Calculations on Sn2Hf3S3Se7 in No. 156 with HSE06+D3(BJ) yield a theoretical largest gap near EF of 1.241 eV and a theoretical E_gap (HOMO-LUMO) of 1.241 eV. Calculations on BaHOBr in No. 62 with DFT-LDA yield a theoretical largest gap near EF of 3.969 eV and a theoretical E_gap (HOMO-LUMO) of 3.969 eV. Calculations on Cd3Pb4SeTe6 in No. 2 with HSE06 hybrid DFT yield a theoretical largest gap near EF of 0.608 eV and a theoretical E_gap (HOMO-LUMO) of 0.608 eV. Experiment gives Cd0.4Zn0.6Te (alloy, zincblende, F-43m) an optical gap of 1.7 eV (film, direct, thermally evaporated, annealed at 400 C in Ar, UV-VIS-NIR spectroscopy). Calculations on a neutral cadmium vacancy defect (site 1 of 2) in ordered Cd0.4Zn0.6Te in No. 160 (periodic cell with 40 atoms) with GGA-PBEsol yield a theoretical largest gap near EF of 0.849 eV and a theoretical E_gap (HOMO-LUMO) of 0.000 eV. With HISS, we obtain for a cadmium atom occupying a zinc lattice site (site 3 of 4) in Zn6SSe5 in No. 25 (1 out of 24) a theoretical largest gap near EF of 2.865 eV and a theoretical E_gap (HOMO-LUMO) of 2.865 eV. With SCAN+rVV10, we obtain for an iodine atom occupying a sulfur lattice site in Se2S in No. 5 (1 out of 18) a theoretical largest gap near EF of 0.919 eV and a theoretical E_gap (HOMO-LUMO) of 0.000 eV. Calculations on Ga9In15Te12As2Se10 in No. 8 (pair in the close arrangement) with B3LYP (remark: doubtful: the cells may differ in a second way, such as a distortion that only some of them made, so their differences needn't come from the stated change) yield a theoretical largest gap near EF of 1.111 eV and a theoretical E_gap (HOMO-LUMO) of 1.111 eV. Calculations on PtBa3O4 in No. 139 with HSE06 hybrid DFT yield a theoretical largest gap near EF of 3.111 eV and a theoretical E_gap (HOMO-LUMO) of 3.111 eV.